DFT results

With DFT (PBEsol), we obtain for Ba5Sc2Nb3Te5 (space group I4/mmm) a bulk modulus of 39 GPa.

With r2SCAN meta-GGA, we obtain for the (110) surface plane of Sr2Sb2O7 (strontium pyroantimonate) (space group Fd-3m) a surface energy of 1.32 J/m2.